First-principles data

crystal & symmetry & method & magnitude of the Cr spin magnetic moment with spin-orbit coupling [μB] \\
\hline
SnCrS2 & P2_1/m & r2SCAN+rVV10 & 2.63 \\